PdTeI (space group P4_2/mmc) | r2SCAN+rVV10 | net magnetic moment μ: 0.00 μB per atom
Na2Ni3O5 (space group P-1) | r2SCAN+U | net magnetic moment μ: 0.00 μB per atom
Ba5Nb2O10 (space group Cmc2_1) | r2SCANh | net magnetic moment μ: 0.00 μB per atom
CuZn2GaSe4 (space group I-4) | DFT (r2SCAN) | net magnetic moment μ: 0.00 μB per atom
BaZnAsF (space group P4/nmm) | DFT (r2SCAN) | net magnetic moment μ: 0.00 μB per atom
CdNi2O4 (space group I41/amd) | r2SCAN+U | net magnetic moment μ: 0.29 μB per atom
TiTaCu (space group P4/nmm) | DFT (r2SCAN) | net magnetic moment μ: 0.00 μB per atom
ScTe2 (space group Immm) | r2SCAN+rVV10 | net magnetic moment μ: 0.00 μB per atom
TlLaTe4 (space group P4/nbm) | r2SCAN+rVV10 | net magnetic moment μ: 0.00 μB per atom
Ag3SbSe4 (space group Pmn2_1) | r2SCAN+rVV10 | net magnetic moment μ: 0.00 μB per atom
Ca2MnN3 (space group Cmce) | DFT (r2SCAN) | net magnetic moment μ: 0.00 μB per atom
AgCd2AlSe4 (space group I-42m) | r2SCAN+rVV10 | net magnetic moment μ: 0.00 μB per atom
SrGeN (space group P4/nmm) | DFT (r2SCAN) | net magnetic moment μ: 0.00 μB per atom
YGa3 (space group P6_3/mmc) | DFT (r2SCAN) | net magnetic moment μ: 0.00 μB per atom
HfTi3O8 (space group P2/c) | hybrid DFT (HSE06) | net magnetic moment μ: 0.00 μB per atom
KLi2P (space group Pmmn) | r2SCAN+rVV10 | net magnetic moment μ: 0.00 μB per atom